[HSE06-D3(BJ)//r2SCAN+rVV10] amorphous SiO2 with 4.1 OH per nm², etch step (*O)3Si(OH) + H2O(g) + H2O(g) → (*O)2Si(OH)2 + *OH + H2O(g) (H2O breaking the Si-O back bond, with a second H2O as the proton's relay), at a site where one Si atom starts bonded to O at 1.59, O at 1.61, O at 1.64, O at 1.65 Å, 1.45 nm² cell (remark: not checked against measurements; a better way to the gas may need less; one patch of a glass that a learned potential made; one site of one small amorphous model; the surface is metastable, as it has a lower form): desorption energy of the product molecule = 0.68 eV